{"formula": "amorphous In-Ga-Zn oxide (In:Ga:Zn = 5:1:6)", "case": "In atom (bonded to 5 O; 2.79 Å from the defect) at an O vacancy holding two H (charge +2; as one H on metal and a hydroxyl; the missing O was bonded to 1 In, 1 Ga and 1 Zn; nearest metals Zn at 1.7 Å, Ga at 2.0 Å, In at 2.8 Å, Zn at 3.3 Å and Zn at 3.3 Å)", "xc": "HSE06 on r²SCAN geometries", "remark": "such values missed their lab check, which had only other elements; a learned potential made the glass", "C_Q(¹¹⁵In) [MHz]": 254}
{"formula": "amorphous In-Zn oxide (In:Zn = 1:3)", "case": "In atom (neighbours O at 2.11, 2.15, 2.16, 2.16 and 2.26 Å; nearest metal Zn at 3.06 Å; 4.22 Å from the defect) at interstitial H (charge 0; as H on metal; nearest metals Zn at 1.8 Å, Zn at 1.8 Å, Zn at 2.4 Å, Zn at 3.0 Å and Zn at 3.1 Å)", "xc": "LAK on r²SCAN geometries", "remark": "a learned potential made the glass; the structure isn't a minimum in HSE06; the isotropic part lacks core polarization; this form is never the stable one in HSE06", "¹¹⁵In Fermi contact hyperfine coupling [MHz]": -47.6, "¹¹⁵In hyperfine coupling tensor principal component (smallest in magnitude) [MHz]": -44.7, "principal ¹¹⁵In hyperfine coupling constant of intermediate magnitude [MHz]": -48.8, "¹¹⁵In A-tensor principal value (largest by absolute value) [MHz]": -49.3}
{"formula": "Si", "sg": "Fd-3m", "case": "[221] tensile deformation with full transverse and shear relaxation", "xc": "PBEsol", "tensile stress (true) at 15% extension [GPa]": 17.6, "tensile stress (true) at 17.5% extension [GPa]": 18.5, "tensile stress (true) at 18.6% extension [GPa]": 18.7, "tensile stress (true) at 20% extension [GPa]": 18.7, "tensile stress (true) at 21.2% extension [GPa]": 18.6, "tensile stress (true) at 22.5% extension [GPa]": 17.6}
{"formula": "single gas-phase pair of neutral Cs atoms", "case": "lowest-energy spin-unrestricted solution found", "xc": "scalar-relativistic r²SCAN", "N↑ − N↓ at 1.4 Å separation": 2, "N↑ − N↓ at 1.5 Å separation": 4, "N↑ − N↓ at 1.6 Å separation": 4, "N↑ − N↓ at 1.8 Å separation": 0.00, "N↑ − N↓ at 2 Å separation": 0.00, "N↑ − N↓ at 2.2 Å separation": 0.00}
{"formula": "reaction cyclo[CCHCHCHCH]* → cyclo[CCCHCHCH]* + H* on Si-terminated C49-TiSi2(021) (axes a < c < b)", "xc": "harmonic transition-state theory on optB88-vdW//rev-vdW-DF2", "remark": "the same calculation in rev-vdW-DF2 missed its lab check on barriers", "log10 of the forward rate constant in s⁻¹ at 200 °C": 11.3, "log10 of the forward rate constant in s⁻¹ at 300 °C": 11.6, "log10 of the forward rate constant in s⁻¹ at 400 °C": 11.8, "log10 of the reverse rate constant in s⁻¹ at 300 °C, per site at unit coverages": 7.9}
{"formula": "Br-adsorbed γ-TiAl(110), Al-terminated", "case": "lateral cell area: 1.37 nm²", "xc": "RPBE//rev-vdW-DF2", "remark": "not checked against measurements; the surface itself rearranges", "average formation energy per adsorbate at a coverage of 4.4 nm⁻², relative to gas-phase Br2 [eV]": -1.57, "average formation energy per adsorbate at a coverage of 5.8 nm⁻², relative to gas-phase Br2 [eV]": -1.55, "average formation energy per adsorbate at a coverage of 7.3 nm⁻², relative to gas-phase Br2 [eV]": -1.50}
{"formula": "the aqueous cleavage of the Si-Ge bond of SiH(GeH3)(SiH3)-GeH3 (a cluster model of SiGe) by water", "case": "3 further explicit waters, in pure water, associative path", "xc": "r²SCAN-D4/SMD//B3LYP-D4", "remark": "this method missed its lab check; rough, as its top isn't a saddle; ωB97M-V's barriers for Ge and SiGe are far above those from measured etch rates", "Gibbs free energy barrier at 25 °C (largest rise from the reactants or any preceding minimum) [kJ mol⁻¹]": 118.1, "log10 k (Eyring, per bond, k in s⁻¹, 25 °C, pure water)": -7.9}
{"formula": "gaseous OsF4", "case": "name: osmium tetrafluoride", "xc": "PBE0-D3(BJ)//ωB97X-D3(BJ)", "remark": "a ground state's spin is unsure", "triplet–quintet electronic energy gap, E(triplet) − E(quintet) [eV]": 0.14}
{"formula": "reactant complex of the gas-phase ligand exchange Ir(MeCp)(chd) + Al(CH3)3 → Ir(CH3)(chd) + Al(MeCp)(CH3)2", "case": "singlet; chd: 1,3-cyclohexadiene", "xc": "PW6B95-D3(BJ)//ωB97X-D3(BJ)", "remark": "not checked against measurements", "ΔH_298 with respect to the isolated reactants [kJ mol⁻¹]": -34.5}
{"formula": "wurtzite GaN co-doped with Mg (12.5% of cation sites) and Hf (12.5% of cation sites)", "case": "zero stress, one Ga36Mg6Hf6N48 SQS supercell, best unconstrained minimum-energy path found for switching 48 f.u.", "xc": "r²SCAN", "remark": "not checked against measurements", "polarisation switching barrier [meV per formula unit]": 84.7}
{"formula": "(001)-stacked superlattice of perovskite-structured SrTiO3 and BaTiO3", "case": "1 and 1 cation planes in turn, stress-free, space group Cm, pseudocubic axes a ≤ b, single domain at 0 K and fixed strain", "xc": "LDA", "remark": "the same calculation in r2SCAN+rVV10 missed its lab check; seems to include a switch that may be irreversible; the cell is polar, so this may be a frozen ferroelectric's response; omits the quantum motion that keeps real SrTiO3 non-polar", "mean out-of-plane relative permittivity over a field sweep of ±1 MV cm⁻¹": 233, "polarization induced by 1 MV/cm (normal to the layers, in the stiffer sense) [μC/cm²]": 10.48, "energy density stored at 1 MV/cm (normal to the layers, in the stiffer sense) [J/cm³]": 4.17, "polarization induced by 1 MV/cm (normal to the layers, in the softer sense) [μC/cm²]": 30.59, "energy density stored at 1 MV/cm (normal to the layers, in the softer sense) [J/cm³]": 5.27}
{"formula": "beta-Si3N4", "case": "O interstitial defect neighboring an O interstitial defect, charge -2, C1 symmetry, local vibrational mode: the only one found about its light atoms, an asymmetric N-N-Si stretch", "xc": "RPBE at r²SCAN's lattice", "remark": "the defect has a further local mode, which wasn't calculated; may lie within the host's longitudinal optical band", "harmonic frequency [cm-1]": 1143}
{"formula": "beta-Ga2O3", "case": "K-on-Ga substitution, 4i lattice site, nearest-neighbour shell of 6 O atoms, mean separation 2.00 Å", "xc": "HSE06", "remark": "a lower state may be missing; the host's gap may be too narrow", "double acceptor level (2−/−) above E_v [eV]": 1.61, "double acceptor level (2−/−) below E_c [eV]": 2.61}
{"formula": "loss of one H atom from adsorbed CHC to the Mo(111) surface, leaving C2* and H*", "xc": "RPBE//rev-vdW-DF2", "barrier height from the adsorbed reactant to the transition state [eV]": 0.45}
{"formula": "clean (110)-oriented RuAl surface", "case": "Cl atom (in Cl3OW; bonded to W, and to Ru of the surface) of reacted WOCl4 (split into Cl3OW (on Al and Ru) and Cl (on Al and Ru)), adsorbate coverage of 1.00 per nm²", "xc": "PBEsol ΔSCF on r²SCAN+rVV10 geometries", "remark": "its lab check passed, but had no case like this; other products may be lower", "Cl 2p3/2 XPS peak position on a Fermi-referenced binding-energy scale calibrated with one measured line [eV]": 199.20}
{"formula": "loss of one H atom from adsorbed CH2C to the Cu(111) surface, leaving CHC* and H*", "xc": "harmonic transition-state theory on rev-vdW-DF2", "remark": "this method missed its lab check on barriers", "log10 of the forward rate constant in s⁻¹ at 200 °C": 1.8, "log10 of the forward rate constant in s⁻¹ at 300 °C": 3.7, "log10 of the forward rate constant in s⁻¹ at 400 °C": 5.1, "log10 of the reverse rate constant in s⁻¹ at 300 °C, per site at unit coverages": 6.1}
{"formula": "CH3CHNCH3 on Si-terminated RhSi(011) (MnP prototype, axes b < a < c)", "xc": "optB88-vdW//rev-vdW-DF2", "remark": "the same calculation in rev-vdW-DF2 missed its lab check on binding energies", "free energy of adsorption with harmonic vibrational contributions at 200 °C and 10 Pa [eV]": -0.31, "free energy of adsorption with harmonic vibrational contributions at 300 °C and 10 Pa [eV]": -0.05, "free energy of adsorption with harmonic vibrational contributions at 400 °C and 10 Pa [eV]": 0.20}
{"formula": "Al(N(CH3)2)I adsorbed on Al-terminated Al3Ta(110)", "xc": "rev-vdW-DF2", "remark": "this method missed its lab check", "formation energy w.r.t. Al(s) + CH4(g) + NH3(g) + HI(g) + H2(g) [eV]": -1.20}
{"formula": "gaseous SiOCl", "case": "name: chlorooxosilicon", "xc": "binary-encounter-Bethe (BEB) theory on Hartree-Fock orbitals with an ωB97M-V threshold", "remark": "not checked against measurements", "total electron ionization cross section at 100 eV [Å²]": 6.86, "total electron ionization cross section at 200 eV [Å²]": 5.49, "total electron ionization cross section at 500 eV [Å²]": 3.23, "total electron ionization cross section at 1000 eV [Å²]": 1.96}
{"formula": "solid Co(tBu-dad)2", "case": "crystal of discrete molecules, P212121, 4 f.u. per primitive cell", "xc": "r²SCAN-D4//rev-vdW-DF2", "remark": "the same calculation in rev-vdW-DF2 missed its lab check on differences between like compounds", "sublimation energy at 0 K without ZPE [kJ mol⁻¹]": 109.8, "enthalpy of sublimation at 298 K, estimated as the static sublimation energy minus 2RT [kJ mol⁻¹]": 104.8, "D4 dispersion correction to the static sublimation energy [kJ mol⁻¹]": 80.8}
{"formula": "Sc3Cu4Ge4", "sg": "Immm", "case": "r2SCAN structure, axes a < b < c", "xc": "r²SCAN+SOC", "ballistic conductance per unit area across the (001) plane [×10¹⁵ S/m²]": 0.179, "ballistic conductance per unit area across the (100) plane [×10¹⁵ S/m²]": 0.291, "ballistic conductance per unit area across the (010) plane [×10¹⁵ S/m²]": 0.252, "ballistic conductance per unit area across the (110) plane [×10¹⁵ S/m²]": 0.297, "ballistic conductance per unit area across the (101) plane [×10¹⁵ S/m²]": 0.285, "ballistic conductance per unit area across the (011) plane [×10¹⁵ S/m²]": 0.250}
{"formula": "Cl at the asymmetric 60° grain boundary (-9 3 4)/(-5 -1 20) in C11b MoSi2", "case": "lowest-energy configuration found, 3.32 solute atoms/nm²", "xc": "r²SCAN", "remark": "not checked against measurements; the solute changed the boundary's structure; a lower structure may exist", "mean E_seg per solute atom (vs. most stable site in bulk MoSi2, negative = bound) [eV]": -8.01}
{"formula": "a-SiO2 (4.1 OH/nm²)", "case": "reaction O-H* + RuCp2 → O-Ru(C5H5)* + CpH (RuCp2 = bis(cyclopentadienyl)ruthenium) at a full inhibitor layer of butylphosphonic acid (bound by BuPO3H2 + OH* → PC4H10O3* + H2O; 3.4 per nm²), less one molecule per cell,, slab cell with a surface area of 1.45 nm²", "xc": "HSE06-D3(BJ)//r²SCAN+rVV10", "remark": "not checked against measurements; an unconfirmed saddle; one patch of a glass that a learned potential made; the slab has a lower form", "transition-state energy referenced to the reactants at infinite separation [eV]": 1.59, "activation barrier relative to the adsorbed state [eV]": 2.57, "ΔE_TS = E_TS(with inhibitor) − E_TS(without inhibitor), best site on each surface [eV]": 0.82}
{"formula": "the gas-phase reaction WO2(OiPr)2 → WO2(OiPr) + OiPr", "xc": "CCSD(T)//PBE0-D3(BJ)", "remark": "not checked against measurements", "BDE at 298 K [kJ mol⁻¹]": 461.5}